Calculated properties

polar orthorhombic Hf0.5Zr0.5O2 (space group Pca2_1) with 6.25% of the cations replaced by Y and 6.25% by P, zero external stress, one Hf14Zr14Y2P2O64 SQS supercell, one domain, index 1 for the long axis and 3 for the polar axis, pointing along P relative to fluorite
functional: DFT (PBEsol)
remark: not checked against measurements
stress-form piezoelectric constant (e31): -1.17 C/m²
stress-form piezoelectric constant (e32): -1.43 C/m²
stress-form piezoelectric constant (e15): 0.02 C/m²
stress-form piezoelectric constant (e24): 0.76 C/m²

wurtzite GaN with Sr on 16.7% of the cation sites and Sn on 16.7% of the cation sites, stress-free, one quasi-random Ga32Sr8Sn8N48 cell, single domain
functional: r2SCAN+rVV10
remark: not checked against measurements; the gap is narrow, which makes responses unsure; linear only in small strains
stress-form piezoelectric constant (e31): -0.63 C/m²
stress-form piezoelectric constant (e15): -0.34 C/m²
thin-film piezoelectric stress constant e31,f (clamped): -0.75 C/m²